1. CaO6SeTi (P-31c, #163): r2SCAN + SOC spin splitting of the valence band 0.00 meV, valence-band spin-splitting coefficient α 0.00 eV Å, conduction-band spin splitting 0.00 meV, conduction-band spin-splitting coefficient α 0.00 eV Å
2. C4H4Li2O6 (C2221): r2SCAN + SOC spin splitting of the valence band 2 meV, conduction-band spin splitting 0.00 meV
3. SrNb3O7N (Cm): r2SCAN + SOC spin splitting of the valence band 0.00 meV, conduction-band spin splitting 8 meV
4. C12H8Cl3NO2S (P-1, #2): r2SCAN + SOC spin splitting of the valence band 0.00 meV, valence-band spin-splitting coefficient α 0.00 eV Å, conduction-band spin splitting 0.00 meV, conduction-band spin-splitting coefficient α 0.00 eV Å
5. BiInO3 (Pcca): r2SCAN + SOC spin splitting of the valence band 0.00 meV, valence-band spin-splitting coefficient α 0.00 eV Å, conduction-band spin splitting 0.00 meV, conduction-band spin-splitting coefficient α 0.00 eV Å
6. N2NaPa (R-3m, #166): r2SCAN + SOC spin splitting of the valence band 0.00 meV, valence-band spin-splitting coefficient α 0.00 eV Å, conduction-band spin splitting 0.00 meV, conduction-band spin-splitting coefficient α 0.00 eV Å
7. ILuO6Sr (P-31c, #163): r2SCAN + SOC spin splitting of the valence band 0.00 meV, valence-band spin-splitting coefficient α 0.00 eV Å, conduction-band spin splitting 0.00 meV, conduction-band spin-splitting coefficient α 0.00 eV Å
8. Li2BaV2O7 (R32): r2SCAN + SOC spin splitting of the valence band 6 meV, conduction-band spin splitting 11 meV, conduction-band spin-splitting coefficient α 0.16 eV Å
9. C8H2O4Br4 (C2/m, #12): r2SCAN + SOC spin splitting of the valence band 0.00 meV, valence-band spin-splitting coefficient α 0.00 eV Å, conduction-band spin splitting 0.00 meV, conduction-band spin-splitting coefficient α 0.00 eV Å
10. CsInBr3 (P-1): r2SCAN + SOC spin splitting of the valence band 0.00 meV, valence-band spin-splitting coefficient α 0.00 eV Å, conduction-band spin splitting 0.00 meV, conduction-band spin-splitting coefficient α 0.00 eV Å
11. C8H14N2O9Sr (C2/c, #15): r2SCAN + SOC spin splitting of the valence band 0.00 meV, valence-band spin-splitting coefficient α 0.00 eV Å, conduction-band spin splitting 0.00 meV, conduction-band spin-splitting coefficient α 0.00 eV Å
12. C12H24Al2F12N24Zn3 (R-3, #148): r2SCAN + SOC spin splitting of the valence band 0.00 meV, valence-band spin-splitting coefficient α 0.00 eV Å, conduction-band spin splitting 0.00 meV, conduction-band spin-splitting coefficient α 0.00 eV Å